First-principles data

At the r²SCAN level, cubic NaGeB3 (space group Pa-3, No. 205) shows a bulk modulus B of 106 GPa.